{"formula": "RbK2Ag3P2", "sg": "#166", "case": "(0001) face", "xc": "r2SCAN+rVV10", "ionisation energy [eV]": 2.29}
{"formula": "Mg2Si", "sg": "#225", "case": "(111) face", "xc": "r²SCAN", "ionisation energy [eV]": 3.36}
{"formula": "SiAs4Se8", "sg": "#81", "case": "(001) face", "xc": "r2SCAN+rVV10", "ionisation energy [eV]": 5.57}
{"formula": "BaSrSiO4", "sg": "#11", "case": "(10-1) face", "xc": "r2SCAN+rVV10", "ionisation energy [eV]": 4.18}
{"formula": "AgGaTe2", "sg": "I-42d", "case": "(110) surface", "xc": "r2SCAN+rVV10", "ionisation energy [eV]": 5.39}
{"formula": "Cd3Te2Se", "sg": "#156", "case": "(11-20) face", "xc": "r2SCAN+rVV10", "ionisation energy [eV]": 5.63}
{"formula": "Ca2BiMnO6", "sg": "#2", "case": "(111) face", "xc": "r²SCAN", "ionisation energy [eV]": 5.30}
{"formula": "ordered GaSb0.5P0.5", "sg": "#122", "case": "(110) face", "xc": "r2SCAN+rVV10", "ionisation energy [eV]": 5.10}